Simulation summary

the study of a defect (r2SCAN+rVV10, against HSE06's band edges) gives copper in an interstitial position in kawazulite (Bi2Te2Se) a defect's formation energy in mid-gap, under the growth that favours it of 0.41 eV and an interstitial's formation energy in mid-gap, from its element of 0.41 eV.

DFT-r2SCAN predicts that a (10-10)-oriented Ca1 Ge4 Ni6 surface (P-6m2) (no spin) has a surface energy of 1.52 J/m².